Calculated properties

Q: What does PBEsol give for Ti2PSn (space group P63/mmc)?
A: The atomic volume is 17.5 A^3/atom.

Q: What does PET-MAD-S 1.6 (machine-learned potential) give for Li6SbBi (space group P-6m2)?
A: The atomic volume is 20.3 A^3/atom.